We ran transition-state theory on rev-vdW-DF2//r2SCAN+rVV10 on tricarbonyl(trimethylenemethane)ruthenium adsorbed on a full inhibitor layer of aniline (bound by aniline → C6H6N* + H*; 1.4 per nm²) on dried amorphous SiO2 with 1.4 × 10¹⁴ free OH/cm² and strained, exposed surface Si (1.45 nm² supercell) (remark: not checked against measurements; one patch of a glass that a learned potential made; the slab has a lower form; with estimated vibrations) and found that its Arrhenius activation energy of molecular desorption (250 °C) is 0.50 eV, its log10 of the rate constant of molecular desorption in s⁻¹ (150 °C) is 11.6 and its log10 of the rate constant of molecular desorption in s⁻¹ (250 °C) is 12.7.